First-principles data

Task: estimate the DFT-r2SCAN result for CaLa$_{3}$Rh (Pm-3m, No. 221).
Answer: reflectance (450 nm) 50 %, reflectance (550 nm) 52 %, reflectance (633 nm) 55 % and reflectance (650 nm) 56 %

Task: estimate the r2SCAN+U result for AgMn$_{2}$SnCl$_{8}$ (P2/m, No. 10).
Answer: formation energy -1.23 eV per atom